Crystal	Space group	System	Theory	Remark	VBM depth below vacuum [eV]
YBiO$_4$	C2/c, no. 15	(010) face, 11.0 Å film	vdW-DF-C09	-	6.9
In$_2$GaPSb$_2$	I$\bar{4}$m2, no. 119	(100) face, 8.7 Å film	LDA	-	4.7
ZnWN$_2$	P6$_3$/mmc, no. 194	(11$\bar{2}$0) face, 5.8 Å film	PBEsol	-	3.9
HgZn2S2Te	Imm2	(100) surface, 8.0 Å film	HSE06	-	6.1
Mo$_5$Se$_9$Te	Cm, no. 8	ultrathin sheet, 2 layers	MS-PBEl	doubtful	5.3
magnesium metagermanate	-	slab cut parallel to the (110) plane, about 8 Å thick, with S for the outermost O	HISS	-	7.1
lithium arsenide	P6$_3$/mmc, no. 194	(0001) face, 11.7 Å film	PBEsol+D3(BJ)	-	2.6
Ca4BiTe2Br	I4/mmm	(100) surface, 12.5 Å film	r2SCAN	-	4.2
MgTi$_3$O$_6$	-	slab cut parallel to the (11$\bar{2}$0) plane, about 8 Å thick (on the ordered crystal's own axes), with C for the outermost O	PBEsol	-	5.0
PdN2O6	-	neutral N vacancy in a sheet, 36-atom cell	HISS	doubtful	9.3
Rb2LiRhBr6	P-3m1	(10-10) surface, 6.3 Å film	HSE12s+SOC	-	6.5
Ba$_2$Nb$_2$O$_7$	C2/m, no. 12	(110) face, 12.4 Å film	r2SCAN	-	6.3